Simulation summary

Task: estimate the DFT-r2SCAN result for the Sc-rich antiphase boundary on (1 0 1) with displacement vector 1/2[1 -1 0] in L12 Al3Sc (remark: not checked against measurements).
Answer: specific energy of the antiphase boundary, referenced to an elemental aluminum reservoir 0.901 J m-2